First-principles data

1. amorphous oxide with a metal composition of In:Ga:Zn = 3:2:1, O atom (bonded to 2 In and 2 Ga; to 1 In and 2 Ga without the defect; 3.26 Å from the defect) at an O vacancy holding one H (charge -1; as H on metal; the missing O was bonded to 1 In, 1 Ga and 1 Zn; nearest metals In at 1.9 Å, Ga at 2.0 Å, Zn at 2.4 Å, In at 2.5 Å and Ga at 3.0 Å): HSE06 on r2SCAN geometries (remark: such values missed their lab check; a learned potential made the glass; it may ionize in a larger cell; metals trap two of the electrons, and in HSE06 such forms are almost never as stable as charge +1; includes a lasting rearrangement of the glass) electric quadrupole coupling constant C_Q of the O-17 nucleus 2.37 MHz